Simulation summary

(110)-oriented NbK3Se2Te2 surface (Fmm2, #42), 8.1 Å thick film | optPBE-vdW | electron affinity: 3.80 eV
(001)-oriented PbY2Te4 surface (C2/m, #12), 6.8 Å thick film | HSE | calculated smallest direct gap: 0.904 eV
Y3Sb2S (P-3m1) | PET-OMAD-S (machine-learned potential) | volume: 25.6 Å³ per atom
ZrVB4 (P6/mmm), Nb substituting for Zr, 1 in 4 | r²SCAN | reflectance at 589 nm: 51.51 % | refractive index at 589 nm: 2.434 | extinction coefficient at 589 nm: 2.879 | refractive index at 193 nm: 1.939 | extinction coefficient at 193 nm: 1.892